Calculated properties

Compound & Case & Theory & Remark & Result \\
\hline
substitutional N on the O site in amorphous In-Zn-O (In:Zn = 1:2) & fourfold oxygen site, Zn–O bonds of 1.88, 1.92, 1.94 and 2.12 Å before substitution, ε_F at the CBM, ½N2 and ½O2 as references & HISS & a learned potential made the glass; not checked against measurements, and a related check on crystals missed; one site in one model & formation energy in charge state +1 5.84 eV; formation energy in charge state -1 4.12 eV \\
Al(C2H5)I adsorbed on Al-terminated γ-TiAl(110) & - & r2SCAN+rVV10//rev-vdW-DF2 & the same calculation in rev-vdW-DF2 missed its lab check; some starts fell apart, so it may be short-lived; the slab's lower magnetic state isn't used & formation energy taking Al(s), CH4(g), HI(g) and H2(g) as the reference states -1.04 eV \\
adsorbed CHCHCHCHC on the Ru/Si-terminated (110) surface of CsCl-type RuSi & - & r2SCAN+rVV10//rev-vdW-DF2 & the same calculation in rev-vdW-DF2 missed its lab check; the surface itself rearranges & ΔE_form (ref. CH4(g) and H2(g)) 6.59 eV \\
acac adsorbed on Al-terminated θ-CuAl2(001) precovered with 10.9 O per nm² & 1.83 nm² cell, acac: acetylacetonate & rev-vdW-DF2 & this method missed its lab check on clean surfaces; the surface itself rearranges; the layer rearranges into a higher form than its reference, and a lower one may exist; an adsorbed state may be short-lived; the layer has a lower arrangement that the search missed & E_form (ref. CH4(g), H2O(g), H2(g)) 2.39 eV \\
Zn(Me-amd) adsorbed on Ni(111) & Me-amd: N,N'-dimethylacetamidinate & optB88-vdW//rev-vdW-DF2 & the same calculation in rev-vdW-DF2 missed its lab check; some starts fell apart, so it may be short-lived & formation energy taking Zn(s), CH4(g), NH3(g) and H2(g) as the reference states 2.98 eV \\
an interstitial O2 molecule in amorphous In-Ga oxide (In:Ga = 1:2) & at a site beside a void where it rests at charge 0 as a triplet O2 molecule, with O bonded to no metal, and O bonded to no metal, Fermi level at the conduction band minimum, against O2 gas & HSE06 (relaxed in HSE06) & a learned potential made the glass; not checked against measurements, and a related check on crystals missed; without dispersion; one site in one model & formation energy in charge state 0 1.69 eV; formation energy in charge state -1 0.53 eV; formation energy in charge state -2 -0.28 eV \\
IrI on Al/Ir-terminated IrAl(110) & - & optB88-vdW//rev-vdW-DF2 & the same calculation in rev-vdW-DF2 missed its lab check & E_form (ref. Ir(s), HI(g), H2(g)) -0.44 eV \\
oxygen interstitial near the heterointerface of an amorphous Al2O3 film on amorphous InGaZnO4 & d = 2.3 Å from interface 1 into a-InGaZnO4, bonding: 2 O (q = +2), 2 Ga + 1 Zn (q = -2), E_F = VBM of a-InGaZnO4, reference: molecular O2 & r2SCAN & one site in one model; the defect moves or rebonds away from this site; not checked against measurements & defect formation energy in charge state 0 0.53 eV \\
CHNCH adsorbed on Si-terminated tetragonal MoSi2(112) & - & r2SCAN+rVV10//rev-vdW-DF2 & the same calculation in rev-vdW-DF2 missed its lab check; the surface itself rearranges & E_form (ref. CH4(g), NH3(g), H2(g)) 3.62 eV \\
cyclo[C(CH(CH3)2)CH(O)CHC(CH3)CHCH]* on Ru(0001) & - & RPBE//rev-vdW-DF2 & the same calculation in rev-vdW-DF2 missed its lab check & E_form (ref. CH4(g), H2O(g), H2(g)) 11.11 eV \\
an interstitial O2 molecule in amorphous In-Zn oxide (In:Zn = 1:1) & mean over sites beside voids, Fermi level at the conduction band minimum, against O2 gas & HSE06 (relaxed in HSE06) & a learned potential made the glass; not checked against measurements, and a related check on crystals missed; without dispersion & formation energy in charge state 0 1.58 eV; formation energy in charge state -1 0.92 eV; formation energy in charge state -2 0.59 eV \\
single Cl-for-O substitution in an amorphous oxide with cation composition In:Ga:Zn = 2:3:1 & O site, d(O–Ga) = 1.84, 1.85 Å and d(O–In) = 2.16 Å in the pristine structure, E_F = E_CBM, chemical potentials from ½Cl2 and ½O2 & HISS & a learned potential made the glass; not checked against measurements; one site in one model & formation energy in charge state +1 2.78 eV \\
Mo(NH)I3/β-Mo2N(001) (mixed Mo/N termination) & - & r2SCAN+rVV10//rev-vdW-DF2 & the same calculation in rev-vdW-DF2 missed its lab check; the program warned about an electronic state; some starts fell apart, so it may be short-lived & formation energy taking Mo(s), HI(g), NH3(g) and H2(g) as the reference states -6.56 eV \\
Rh(111) with adsorbed cyclo-CCCH2CHCHCCHCH & - & rev-vdW-DF2 & this method missed its lab check & ΔE_form (ref. CH4(g) and H2(g)) 7.77 eV \\
single N-for-O substitution in amorphous-phase InGaZnO4 & site-averaged (n = 3), defect anion environment 3 In + 1 Ga, E_F at the conduction band minimum, reference states ½N2 and ½O2 & HSE06 & a learned potential made the glass; not checked against measurements, and a related check on crystals missed & formation energy in charge state -1 3.95 eV \\
CH3CO* on Si-terminated IrSi(011) (setting with b < a < c) & - & rev-vdW-DF2 & this method missed its lab check & E_form (ref. CH4(g), H2O(g), H2(g)) 1.14 eV \\